Simulation summary

Crystal & System & Method & Remark & Shift of the PtSe$_2$ conduction band minimum relative to that of the polar layer [eV] & Change in the average electrostatic potential at the PtSe$_2$ atoms relative to that at the polar-layer atoms [V] \\
\hline
2D heterojunction of monolayer PtSe$_2$ and polar α-In$_2$Se$_3$-structured monolayer In$_2$Te$_3$ & switching-induced change, dipole away from PtSe$_2$ to toward PtSe$_2$, 2×2/√3×√3R30° cell, polar layer strained & HSE06 on r2SCAN+rVV10 geometries & not checked against measurements & -1.057 & 1.001 \\